Simulation summary

[HISS] interstitial O near the amorphous-SiO2-on-amorphous-InGaZnO4 interface (model 2), 1.9 Å inside a-SiO2 from interface 2, coordinated by 1 O (q = +1) or by 1 In and 1 Si (q = -2) (remark: one site in one model; a metastable level in HSE06; includes a wider rearrangement of the stack; the defect moves or rebonds away from this site; not converged with the cell's size; the same calculation in HSE06 missed its lab check): thermodynamic transition level ε(0/-1) relative to the valence band maximum of amorphous InGaZnO4 = 2.23 eV, thermodynamic transition level ε(-1/-2) relative to the valence band maximum of amorphous InGaZnO4 = 1.60 eV
[TASK] an Al vacancy with added H near the interface of amorphous Al2O3 on amorphous InGaZnO4, 1.8 Å into the amorphous Al2O3 from interface 1 (remark: one site in one model; the glass itself may hold the carrier; the passivant doesn't stay bonded at the defect; its depth differs with its charge; the same calculation in HSE06 missed its lab check): thermodynamic transition level ε(0/-2) relative to the valence band maximum of amorphous InGaZnO4 = 0.22 eV